Simulation summary

CCSD(T)//ωB97X-D3(BJ) predicts that dissociative electron attachment to gas-phase HfF₄ yielding HfF₃⁻ + F (remark: not checked against measurements) has a thermochemical threshold at 0 K of 5.63 eV. B2GP-PLYP-D3(BJ)//ωB97X-D3(BJ) gives the gas-phase EI fragmentation pathway ZrH₂ + e⁻ → ZrH + H⁺ + 2e⁻ (remark: not checked against measurements; a ground state's spin is unsure) a thermochemical threshold at 0 K of 16.57 eV. PBE0-D3(BJ)//ωB97X-D3(BJ) predicts that the gas-phase dissociative electron attachment e⁻ + WHF3 → WF3 + H⁻ (remark: not checked against measurements; a ground state's spin is unsure) has a thermochemical threshold at 0 K of 2.16 eV. B2GP-PLYP-D3(BJ)//ωB97X-D3(BJ) gives the gas-phase dissociative electron attachment e⁻ + ZnH(OSiMe3) → ZnH⁻ + OSiMe3 (remark: not checked against measurements) a thermochemical threshold at 0 K of 3.97 eV. ωB97M-V//ωB97X-D3(BJ) predicts that the gas-phase dissociative ionization e⁻ + BEt2Cl → BEt2⁺ + Cl + 2 e⁻ (remark: not checked against measurements) has a thermochemical threshold at 0 K of 11.18 eV. ωB97M-V//ωB97X-D3(BJ) gives the gas-phase dissociative electron attachment e⁻ + WF3(OH) → WF3⁻ + OH (remark: not checked against measurements) a thermochemical threshold at 0 K of 3.37 eV. PBE0-D3(BJ)//ωB97X-D3(BJ) gives the gas-phase DEA reaction e⁻ + BH → B + H⁻ (remark: not checked against measurements) a thermochemical threshold at 0 K of 2.76 eV. PBE0-D3(BJ)//ωB97X-D3(BJ) gives the gas-phase EI fragmentation pathway BiF₄ + e⁻ → BiF₃ + F⁺ + 2e⁻ (remark: not checked against measurements) a thermochemical threshold at 0 K of 18.48 eV. r2SCAN-D4//ωB97X-D3(BJ) gives the ion-pair process e⁻ + FeBr(CO)₃ → [FeBr(CO)₂]⁻ + [CO]⁺ + e⁻ (gas phase) (remark: not checked against measurements; the double hybrid and the other functionals disagree; a ground state's spin is unsure) a thermochemical threshold at 0 K of 12.59 eV. ωB97M-V//ωB97X-D3(BJ) predicts that the gas-phase dissociative electron attachment e⁻ + LaOCl → LaO + Cl⁻ (remark: not checked against measurements) has a thermochemical threshold at 0 K of 1.42 eV. PBE0-D3(BJ)//ωB97X-D3(BJ) predicts that the gas-phase dissociative electron attachment e⁻ + Zr(iPr)(OMe)3 → Zr(OMe)3⁻ + iPr (remark: not checked against measurements) has a thermochemical threshold at 0 K of 2.33 eV. CCSD(T)//ωB97X-D3(BJ) gives the gas-phase ion-pair formation e⁻ + SnHBr2 → SnHBr⁺ + Br⁻ + e⁻ (remark: not checked against measurements) a thermochemical threshold at 0 K of 7.59 eV. PBE0-D3(BJ)//ωB97X-D3(BJ) gives the gas-phase ion-pair formation e⁻ + Zr(allyl)Cl3 → Zr(allyl)Cl2⁺ + Cl⁻ + e⁻ (remark: not checked against measurements) a thermochemical threshold at 0 K of 7.75 eV. ωB97M-V//ωB97X-D3(BJ) predicts that the gas-phase ion-pair formation e⁻ + Mg(OH)(OEt) → Mg(OH)⁻ + OEt⁺ (rearranged) + e⁻ (remark: not checked against measurements) has a thermochemical threshold at 0 K of 9.12 eV. ωB97M-V//ωB97X-D3(BJ) predicts that the gas-phase ion-pair dissociation e⁻ + AlCl₂(OCH₂CF₃) → AlCl(OCH₂CF₃)⁺ (rearranged) + Cl⁻ + e⁻ (remark: not checked against measurements) has a thermochemical threshold at 0 K of 8.13 eV. r2SCAN-D4//ωB97X-D3(BJ) predicts that the gas-phase ion-pair formation e⁻ + InMe(nPr) → In(nPr)⁺ + CH3⁻ + e⁻ (remark: not checked against measurements) has a thermochemical threshold at 0 K of 7.98 eV.